Computed values

## the aqueous cleavage of the Ge-O bond of Ge(OGeH3)2(OH)-OGeH3 (a cluster model of GeO2) by OH⁻, 3 further explicit waters, etchant at 1 mol/L, associative path
PBE0-D3(BJ)/SMD//B3LYP-D4 results
remark: this method missed its lab check
G_rel of the reactant complex (RC) at 25 °C, with the infinitely separated reactants set to zero: -4.6 kJ/mol
G(TS1) − ΣG(isolated reactants) at 25 °C (Ge–O bond formation and 2 H transfers): 41.0 kJ/mol
Gibbs free energy of the intermediate (adduct) relative to the separated reactants at 25 °C: 3.4 kJ/mol
Gibbs free energy change ΔG on going from the separated reactants to the second TS (Ge–O scission) at 25 °C: 32.9 kJ/mol
ΔG_PC relative to isolated reactants (T = 25 °C): 2.3 kJ/mol

## HfB2 [P6/mmm], Cl bound to the B vacancy, Cl in 1-fold B coordination
RPBE on rescaled r²SCAN geometries results
remark: not checked against measurements
ZPE-uncorrected E_bind(Cl_i–vacancy) with attraction taken as positive: 5.82 eV
energy released when the vacancy captures an interstitial Cl atom (positive if exothermic, with r²SCAN zero-point correction): 5.86 eV

## cubic Sc2O3 [Ia-3], Zr on Sc's site next to a vacancy of O, in its lowest form at each charge
HSE06 results
remark: not checked against measurements
relaxation volume for q = -1, E_F at the VBM: 4.0 Å3
relaxation volume in charge state -1 with the Fermi level at the conduction band minimum: 2.7 Å3
lowest (most negative or least positive) strain derivative of the formation energy among defect orientations, (001) biaxial tension, charge state -1, Fermi level at the valence band maximum: -71 meV/%
largest (most positive) strain derivative of the formation energy among defect orientations, (001) biaxial tension, charge state -1, Fermi level at the valence band maximum: -17 meV/%
minimum ∂E_form/∂ε over orientations, uniaxial tension along [110] with lateral relaxation, charge state -1, Fermi level at E_v: -41 meV/%
maximum strain derivative of the defect formation energy over orientations, uniaxial tension along [110], charge state -1, Fermi level at the VBM: -5 meV/%

## Si3H8* dissociation to SiH3SiHSiH3* + H* over Br-precovered (8.8 nm⁻²), Si-terminated C54-TiSi2(111), 1.36 nm² surface supercell
harmonic transition-state theory on r²SCAN+rVV10//rev-vdW-DF2 results
remark: the same calculation in rev-vdW-DF2 missed its lab check on clean surfaces' barriers; the layer has a lower arrangement that the search missed; the surface itself rearranges; counts from the reactant's rearranged layer; the top may be too high, as its layer is in a higher form than the reactant's; the search may have missed a lower arrangement of the layer; may include a further rebuilding of the surface; the layer is metastable
log10 γ (reaction probability per gas-phase collision with the surface, no blocking by the layer, 300 °C): -21.4

## 1.5% biaxially tensile-strained SiO2/Si(001) stack, Si atom (bonded to 2 O at 1.63 to 1.66 Å and 2 Si at 2.37 to 2.43 Å; 3.8 Å from the defect's centre; 2.1 Å into the Si from the interface) at a Si vacancy (charge 0; 2.1 Å into the Si from the interface) in a stack
HSE06 ΔSCF results
remark: atoms' shifts narrowly missed their lab check; one small model of the interface; atoms move off their sites; the frozen core made Si's shifts 12% too large in test molecules
Si 2p chemical shift relative to the same atom in the absence of the defect: 0.91 eV

## uncovered Co(0001) surface, reaction Ti(NMe2)4 → Ti(NMe2)3* + NMe2* (dissociative adsorption), surface cell area 0.84 nm²
r²SCAN+rVV10 results
remark: crowded by its periodic images
transition-state interatomic distance of the Ti–N bond broken in the reaction: 3.06 Å
lower bound on the imaginary frequency of the transition state: 71 cm⁻¹

## reaction AlH3(N(CH3)3)* → AlH2(N(CH3)3)* + H* on Al/Rh-terminated RhAl(110) precovered with 3.0 PF3 per nm², 1.01 nm² surface supercell
rev-vdW-DF2 results
breaking Al-H bond distance at the TS: 2.49 Å
transition-state imaginary-mode wavenumber with immobile slab atoms, sign dropped: 306 cm⁻¹
net Bader charge on the adsorbate in the activated complex: 0.60 e
change in forward activation energy on including zero-point energy: -0.05 eV

## Ni3Si [Pm-3m], Hf incorporated on the Ni sublattice (Hf_{Ni}), chemical potentials bounded by the elemental phases or spontaneous vacancy formation, competing compounds not considered
optB86b-vdW on r²SCAN geometries results
remark: not checked against measurements
dissolution energy of Hf from bulk Hf (Ni-rich): 0.59 eV
dissolution energy of Hf from bulk Hf (Si-rich): -0.01 eV

## an O vacancy with added 2 H near the interface of amorphous La2O3 on amorphous HfO2, 0.5 Å into the amorphous HfO2 from interface 1
r2SCAN results
remark: one site in one model; a lower structure may be missing; the passivant doesn't stay bonded at the defect; includes a wider rearrangement of the stack; its depth differs with its charge; not checked against measurements
binding energy relative to 2 separated H interstitials 3.5 Å deep in amorphous HfO2 (positive for binding), with the Fermi level at the a-La2O3 VBM: 1.02 eV

## LaCl3(10-10), reaction La* + Cl* + Hdmae(g) → La(dmae)* + HCl(g) (dmae = 2-dimethylaminoethoxide) at a top La atom (originally bonded to 8 Cl), 1.96 nm² cell
rev-vdW-DF2//r²SCAN+rVV10 results
remark: not checked against measurements
reaction energy for uptake of the ligand: -0.28 eV

## interstitial H in amorphous In-Si oxide (In:Si = 5:1), mean over sites
r²SCAN + transition-state theory results
remark: a learned potential made the glass; not checked against measurements
lg(k/s⁻¹) of the lowest-barrier H⁺ hop to a different O at 100 °C, charge state +1: 5.1
lg(k/s⁻¹) of the lowest-barrier H⁺ hop to a different O at 250 °C, charge state +1: 7.4
lg(k/s⁻¹) of the lowest-barrier H⁺ hop to a different O at 400 °C, charge state +1: 8.7

## bare bixbyite In2O3(111), Cl atom (bonded to 2 In of the surface) of reacted ZrCl4 (split into Cl3Zr (on In and O) and Cl (on In)), coverage 0.56 per nm²
PBEsol ΔSCF on r²SCAN+rVV10 geometries results
remark: not checked against measurements; other products may be lower
Cl 2p3/2 core-electron binding energy shift (ΔCEBE) relative to Cl bound to Zr in an isolated ZrCl4 molecule: -2.64 eV